DFT results

(010) high-temperature monoclinic BiPO4 surface, O-terminated, with BiPO2 beneath | r2SCAN | calculated E_gap at the surface: 4.26 eV